Simulation summary

K2Ag (space group P-3m1) by r²SCAN+rVV10 => computed band gap 0.00 eV
BeKAs(0001) surface (space group P63/mmc, #194) by r²SCAN+rVV10 => surface energy 0.69 J/m²
PbSrTe2 (space group P4/mmm, #123) by r²SCAN+rVV10 => volume 35.7 Å³ per atom
CsCuHfSe2S (space group Cmcm) by HSE06 => computed band gap 1.43 eV
Ni2Cu2Zn3Ge (space group R-3m), (11-20) surface by RPBE (remark: relaxed again to a volume 9% larger than its try's) => adsorption energy of H by RPBE -0.11 eV
Y3Ga3Al2O12 (space group Ia-3d), neutral O vacancy, O-rich by r2SCAN => formation energy 5.27 eV
Be4PoSe3 (space group P3m1, #156) by HSE06 => computed least direct gap 2.45 eV, computed band gap with spin-orbit coupling 0.94 eV
Cu2SiO3 (space group P212121, #19) by HSE06 => volume 17.8 Å³ per atom
Ru2SrP2 (space group I4/mmm, #139) by r2SCAN => shear modulus 54 GPa, Young's modulus 138 GPa
PdMgCa (space group Pnma, #62) by r2SCAN => formation energy -0.60 eV per atom
Sn2Cs4Te7 (space group C2, #5) by r²SCAN+rVV10 => formation energy -0.80 eV per atom
Mg2RuCl6 (space group C2/m), interstitial H by r²SCAN+rVV10, against HSE06's band edges => defect's donor level, below the conduction-band bottom 2.73 eV, defect's acceptor level, above the valence-band top 2.04 eV, defect's deepest level, from the nearer band edge 1.60 eV, formation energy of interstitial H⁺ at the valence-band top 1.02 eV